Calculated properties

| Formula | Space group | Case | Theory | Result |
|---|---|---|---|---|
| KTiS2 | R3m | neutral Ti vacancy (V_Ti), 28-atom host supercell, chemical potentials taken from the elemental phases | SevenNet-0 (machine-learned potential) | ΔE_f 2.35 eV |
| NaGeBiTe3 | P3m1 | - | MACE-MPA-0 (machine-learned potential) | compression modulus 31 GPa |